First-principles data

HSE06 hybrid DFT predicts that ZnIn$_2$ZrN$_4$ (zinc indium zirconium nitride) (I$\bar{4}$) has a calculated minimum direct band gap of 2.851 eV.
PET-MAD-S 1.6+D3(BJ) (machine-learned potential) predicts that Hg$_5$CdS$_4$Te$_2$ (P3m1) (+1% strain applied along the [11$\bar{2}$0] axis) (remark: without LO-TO splitting) has a top zone-centre optical mode of 280 cm⁻¹.